DFT results

Within PBEsol, rhombohedral Nb<sub>3</sub>Ru<sub>4</sub>Al in R-3m is found to have a calculated band gap E<sub>g</sub> of 0.00 eV.
Within LDA, trigonal ZrSi<sub>5</sub>Ge<sub>6</sub> in P3m1 is found to have a DOS near E<sub>F</sub> (about ±0.4 eV) of 0.294 states/eV per atom.
Within HSE06, Y9Al3SO2 in P-3m1 (-0.75% uniaxial strain along [0001]) is found to have a DOS near E<sub>F</sub> (about ±0.4 eV) of 0.543 states/eV per atom.
tetragonal CuCd<sub>2</sub>Sn<sub>3</sub>O<sub>6</sub> in P4mm was studied in r2SCAN+rVV10, where its formation enthalpy equals -1.06 eV/atom.
rhombohedral LuGe<sub>3</sub>O<sub>6</sub>H<sub>3</sub> in R3m was studied in PBEsol, where its direction-averaged hole mass m<sub>h</sub> (harmonic mean) equals 2.607 mₑ.
tetragonal Ru<sub>3</sub>Co<sub>2</sub> in I4/mmm (-1.2% [001] uniaxial strain) was studied in PBEsol, where its a equals 2.626 angstrom, its lattice constant c equals 17.58 angstrom, its mass density equals 11.53 g/cc, its ⟨d<sub>NN</sub>⟩ equals 2.507 angstrom, its minimum first-shell distance around Co equals 2.424 angstrom and its longest Co–neighbour distance in the first coordination sphere equals 2.626 angstrom.
tetragonal Sc<sub>2</sub>CoIn<sub>8</sub> in P4/mmm was studied in PBEsol+DMFT, where its maximum dynamically screened moment of a d shell in the paramagnetic state equals 0.129 μB, its highest instantaneous on-site magnetic moment of the d electrons equals 1.373 μB and its quasiparticle mass renormalisation equals 1.107.
Within HSE06, rhombohedral Mg<sub>2</sub>CdZn<sub>4</sub>O<sub>7</sub> in R3m (-4.5% [0001] uniaxial strain) is found to have a calculated band gap E<sub>g</sub> of 2.12 eV.
Within PET-OMat-S (machine-learned potential), La2SiO5 in C2/c (+1.5% biaxial strain in the (001) plane) is found to have a mean atomic volume of 16.9 Å3/atom.
Within r²SCAN, cubic Cs<sub>2</sub>AgRhF<sub>6</sub> in Fm-3m (remark: doubtful) is found to have a direction-averaged hole mass m<sub>h</sub> (harmonic mean) of 6.469 mₑ.
hexagonal FeGa<sub>2</sub>Al<sub>6</sub> in P-62m was studied in WC, where its total magnetic moment per atom equals 0.04 Bohr magnetons per atom.
Within r²SCAN, Sc2GeTe in P3m1 (P3m1 order with 38% unlike pairs) is found to have a formation enthalpy of -1.08 eV/atom.
Within PBEsol, tetragonal TaAu<sub>8</sub> in I4/mmm is found to have a DOS near E<sub>F</sub> (about ±0.2 eV) of 0.396 states/eV per atom.
Within vdW-DF2, orthorhombic SrCuZnAs<sub>2</sub> in F222 (chemically ordered, I-4m2) is found to have a DOS near E<sub>F</sub> (about ±0.4 eV) of 0.371 states/eV per atom.
tetragonal Nb<sub>3</sub>MoRu<sub>2</sub> in P4/mmm (-1% isotropic strain within the (001) plane) was studied in MACE-MPA-0 (machine-learned potential), where its energy relative to the unstrained structure equals 3.440 meV/atom and its average in-plane stress (σ<sub>xx</sub> + σ<sub>yy</sub>)/2 (tensile > 0) equals -3.269 GPa.
Bi₂RuScO₆ in No. 123 was studied in MACE-MPA-0 (machine-learned potential), where its mean atomic volume equals 13.1 Å3/atom.